Calculated properties

r²SCAN run on low-density non-crystalline InGaZnO4 (mass density 5.24 g/cm³), O atom (bonded to 2 In and 2 Zn; 3.39 Å from the defect) at interstitial H (charge -1; as a hydroxyl; nearest metals Zn at 2.5 Å, In at 2.7 Å, In at 2.9 Å, Zn at 3.0 Å and In at 3.4 Å) (remark: such values missed their lab check; a learned potential made the glass; the structure isn't a minimum in HSE06; it may ionize in a larger cell; metals trap two of the electrons, and in HSE06 such forms are almost never as stable as charge +1; the sign means little, as η is near 1) finished: ¹⁷O quadrupolar coupling constant C_Q = -2.80 MHz, η (EFG) = 0.98